DFT results

An ordered monolayer of the amine C6H7N (R-NH2 → RNH2*, R = phenyl) on bare Pt(111) substrate (4.28 molecules per nm², 2 per cell) was studied in rev-vdW-DF2 (remark: not checked against measurements), where its work function of the uncoated surface equals 5.99 eV.
Within optB88-vdW on rev-vdW-DF2 geometries, an ordered monolayer of the sulfonic acid C4H10O3S (R-SO3H → RSO3* + ½ H2, R = butyl) on bare Au(111) substrate (3.43 molecules per nm², 1 per cell) (remark: not checked against measurements; noisy by about 0.05 eV; without the herringbone reconstruction) is found to have a work function of the uncoated surface of 5.47 eV.
Within optB88-vdW on rev-vdW-DF2 geometries, an ordered monolayer of the phosphonic acid C18H39O3P (R-PO(OH)2 → RPO3* + H2, R = octadecyl) on unfunctionalized NiAl(110) (4.33 molecules per nm², 1 per cell) (remark: not checked against measurements; noisy by about 0.05 eV) is found to have a work function of the uncoated surface of 4.91 eV.
Within r2SCAN+rVV10 on rev-vdW-DF2 geometries, an ordered monolayer of the carboxylic acid C13H23F3O2 (R-COOH → RCOO* + ½ H2, R = 12,12,12-trifluorododecyl) on bare W(110) substrate (3.54 molecules per nm², 1 per cell) (remark: not checked against measurements) is found to have a work function of the uncoated surface of 5.02 eV.
An ordered monolayer of the amine C6H7N (R-NH2 → RNH2*, R = phenyl) on unfunctionalized RuO2(110) (3.4 molecules per nm², 2 per cell) was studied in rev-vdW-DF2 (remark: not checked against measurements; r2SCAN+rVV10's magnetism here may be an artefact), where its work function of the uncoated surface equals 5.68 eV.
Within BEEF-vdW on rev-vdW-DF2 geometries, an ordered monolayer of the carboxylic acid C19H38O2 (R-COOH → RCOO* + ½ H2, R = octadecyl) on bare Cu(110) (4.46 molecules per nm², 2 per cell) (remark: not checked against measurements) is found to have a work function of the uncoated surface of 4.65 eV.
Within optB88-vdW on rev-vdW-DF2 geometries, an ordered monolayer of the phosphonic acid C7H9O3P (R-PO(OH)2 → RPO3H* + ½ H2, R = benzyl) on bare Ir(111) substrate (3.93 molecules per nm², 2 per cell) (remark: not checked against measurements; noisy by about 0.05 eV) is found to have a work function of the uncoated surface of 5.77 eV.
Within rev-vdW-DF2, an ordered monolayer of the phosphonic acid C6H7O3P (R-PO(OH)2 → RPO3* + H2, R = phenyl) on bare Al(111) substrate (4.15 molecules per nm², 2 per cell) (remark: not checked against measurements) is found to have a work function of the uncoated surface of 4.23 eV.